Computed values

## Zr3Au6Fe2Co in C2/m
r2SCAN results
atomic volume: 16 A^3/atom